Computed values

Ba4Zr3PbO12 (space group Im-3m), -1.6% uniaxial strain along [111]; r2SCAN; energy relative to the unstrained cell 2.632 meV/atom; uniaxial stress, positive in tension -3.514 GPa
MgZnSe2 (space group R3m), -3.6% biaxial strain in the (0001) plane, other dimensions held; HSE06; calculated smallest direct gap 2.996 eV
Cd5ZnS4Se2 (space group P3m1); r2SCAN; lattice constant a 4.153 Å; lattice constant c 20.50 Å; density 4.956 g/cm³; mean distance to the nearest neighbour 2.518 Å
Co4 Ge1 Si3 V4 (space group P-43m, #215); PBEsol; shear modulus (Hill average) 108.6 GPa; Young's modulus (Hill average) 277.1 GPa; highest zone-centre vibration of the computed cell 405.3 cm⁻¹; energy of mixing from VCoGe and VCoSi in the F-43m structure 0.500 meV/atom; Poisson's ratio (Hill average) 0.276; longitudinal speed of sound in a polycrystal 7.436 km/s
O6 Pb3 Sn1 (space group R-3, #148); LDA; hole mass (harmonic mean over directions) 1.265 m_e; shear modulus (Hill average) 56.55 GPa; Young's modulus (Hill average) 145.0 GPa; elastic constant C11 204.6 GPa; elastic constant C12 100.1 GPa
Al1 Bi1 F6 (space group R-3, #148); vdW-DF3-opt2 (remark: doubtful: it relaxed to a cell whose proportions differ from the given one's by over 8%); elastic constant C33 76.63 GPa; elastic constant C44 44.39 GPa; Poisson's ratio (Hill average) 0.160; longitudinal speed of sound in a polycrystal 3.362 km/s; transverse speed of sound in a polycrystal 2.140 km/s; elastic Debye temperature 292.9 K
Br2 Cl1 In1 (space group P1, #1); DD-RSH-CAM+SOC; calculated band gap 5.23 eV
ZnCd2Se3 (space group P3m1); r2SCAN (remark: doubtful); mean electronic relative permittivity 6.583; long-wavelength refractive index (mean over directions) 2.566
Al4 Ni1 Pt1 (space group P4/mmm, #123); PBEsol; density of states within about 0.4 eV of the Fermi level 0.414 states/eV per atom; energy of mixing from PtAl2 and NiAl2 in the Fm-3m structure 5.710 meV/atom
La2AlGa (space group Amm2), on the lattice of La2AlSi; HSE06; calculated band gap 0.00 eV
Ge1 Pt3 Si2 Zr3 (space group Imm2, #44); PBEsol; transverse speed of sound in a polycrystal 2.628 km/s; elastic Debye temperature 329.4 K
Hf1 Ni2 Si2 (space group I4/mmm, #139); LDA; formation energy -0.84 eV per atom